Computed values

crystal, space group, functional, shear modulus [GPa], Young's modulus [GPa], Poisson ratio, density [g/cm³], hydrostatic bulk modulus [GPa], universal anisotropy index
ordered ScSe0.2S0.8, R-3m, DFT (r2SCAN), 54.7, 139, 0.27, 3.94, 102, 1.5